- P4ON6 (Pnnm, orthorhombic), (011) surface: r²SCAN ionization potential 7.26 eV
- Ca3PbTi4O12 (Pm, monoclinic): HSE calculated VBM–CBM gap 2.95 eV
- Cs2(O2)Br (C2/m, monoclinic): rev-vdW-DF2 (remark: the magnetic order is undecided) maximum on-site magnetic moment 0.31 μ_B, magnetization 0.07 T, magnetic energy difference ΔE = E_other − E_FM (lowest-energy other order) 0.0 meV per magnetic atom
- C8N2F4 (P212121, orthorhombic), (021) surface: r2SCAN+rVV10 specific surface energy 0.14 J/m²
- EuMnSbF (P4/nmm): HSE calculated minimum vertical gap between the valence and conduction bands 1.37 eV
- Zr2RhAl3 (R-3m, rhombohedral), (11-23) surface: r²SCAN workfunction 4.05 eV
- InGaTe3 (Cc, monoclinic): GGA-PBEsol ρ 5.75 g/cm³, E_compound − E_competing phases 3 meV per atom
- double perovskite La2FeCrO6 (P21/c, monoclinic): r2SCAN+U V/N 12.0 Å^3/atom
- V2SiO5 (Fddd, orthorhombic): Boltzmann equation in r2SCAN+U relative contribution of phonon coherences to the lattice thermal conductivity at 300 K (BTE, r2SCAN+U) 6.89 %, average frequency-normalised phonon broadening at 300 K at the r2SCAN+U level 1.4 %
- Ba2CrNbO6 (P63/mmc, hexagonal): r2SCAN+U magnetization M 0.00 Bohr magnetons per atom
- Zn2TaN3 (Cmc21), gap: HSE06, wavelength: 589, thickness: 500: r2SCAN with independent particles and HSE06's gap, at 589 nm sub-direct-gap refractive index n(589 nm) 2.53, double refraction at 589 nm (if that is longer than the direct-gap wavelength) 0.080
- chalcopyrite-type ZnGeP2: r2SCAN+rVV10 shear modulus G 55 GPa, Young's modulus E 137 GPa